{"formula": "tetragonal Cs3GeF7", "sg": "P4/mbm", "xc": "r2SCAN shifted to the HSE06 gap", "refractive index in the long-wavelength limit": 1.49, "high-frequency relative permittivity": 2.22, "real refractive index (589 nm)": 1.50, "long-wavelength birefringence": 0.002, "birefringence value (Δn) at λ = 589 nm": 0.002, "Abbe number": 90}
{"formula": "orthorhombic Mn2GeO4", "sg": "Pbam", "xc": "r2SCAN+U shifted to the HSE06 gap", "computed offset of the absorption onset above the band gap [eV]": 1.30, "photon energy hν at the 10 per micron onset of direct absorption [eV]": 5.19, "direct absorption coefficient at 589 nm [per μm]": 0.00, "photovoltaic efficiency limit of a 0.5 μm film from direct optical transitions [%]": 1.4}
{"formula": "CdSeO3", "sg": "P21/c", "xc": "r²SCAN", "mean Bader charge on cadmium atoms [e]": 1.42, "mean Bader charge on selenium atoms [e]": 2.03, "mean Bader charge on oxygen atoms [e]": -1.15}
{"formula": "tetragonal ScCaP", "sg": "I4/mmm", "xc": "r²SCAN", "imaginary dielectric function ε2 (interband only) at 0.5 eV": 12, "imaginary dielectric function ε2 (interband only) at 0.75 eV": 10, "imaginary dielectric function ε2 (interband only) at 1 eV": 9.0, "imaginary dielectric function ε2 (interband only) at 1.25 eV": 6.4, "imaginary dielectric function ε2 (interband only) at 1.5 eV": 5.9, "imaginary dielectric function ε2 (interband only) at 2 eV": 4.6}
{"formula": "hexagonal Ga6Cu3Ca2", "sg": "P-62m", "xc": "r²SCAN", "stiffness matrix element C11 [GPa]": 128, "stiffness matrix element C12 [GPa]": 58.5, "stiffness matrix element C13 [GPa]": 45.4, "stiffness matrix element C33 [GPa]": 114, "stiffness matrix element C44 [GPa]": 37.6}
{"formula": "tetragonal Cs4HSeBr", "sg": "I4mm", "xc": "r2SCAN+rVV10", "me* [m₀]": 0.43}
{"formula": "CaMgGa", "sg": "P-62m", "xc": "r²SCAN", "unscreened Drude plasma energy [eV]": 4.12, "unscreened plasma energy (minimum over polarisation directions) [eV]": 3.31, "energy of the lowest plasmon mode [eV]": 11.98, "localised surface plasmon Q factor (−ε1/ε2) for 633 nm light": 0.34, "solar energy absorption of an opaque layer [%]": 37, "daylight transmission at 10 nm thickness [%]": 25}
{"formula": "tetragonal Ir4Rh3", "sg": "I4/mmm", "xc": "r²SCAN", "bare plasma frequency ωpl [eV]": 8.47, "rms Fermi velocity ⟨v_F²⟩^(1/2) [×10⁵ m/s]": 6.46, "resistivity–mean free path product (ρλ) [×10⁻¹⁶ Ω m²]": 4.69, "min. plasma freq. [eV]": 7.31, "maximum plasma frequency [eV]": 8.99, "resistivity scaling figure of merit ρλ for the best axis [×10⁻¹⁶ Ω m²]": 4.09}
{"formula": "monoclinic Hf5ScP6", "sg": "C2/m", "xc": "r²SCAN", "mean imaginary part of the interband dielectric function from 800 to 2500 nm": 12}
{"formula": "trigonal Zn2Pt2ScSr", "sg": "P-3m1", "xc": "r²SCAN", "DOS at EF with SOC [per eV per atom]": 0.65}
{"formula": "monoclinic Cu4La3Ge2", "sg": "C2/m", "xc": "r²SCAN", "hyperbolic bandwidth [eV]": 0.00, "mean imaginary part of the interband dielectric function from 800 to 2500 nm": 32}
{"formula": "rhombohedral Be2SrNa2F8", "sg": "R-3m", "xc": "r²SCAN", "magnitude of e²qQ/h at the Sr site [MHz]": 89.1, "highest ν_NQR(Sr) [MHz]": 14.9, "Vzz(Be) [×10²¹ V/m²]": 0.029, "EFG asymmetry (Be)": 0.00, "magnitude of e²qQ/h at the Be site [MHz]": 0.037, "highest ν_NQR(Be) [MHz]": 0.018}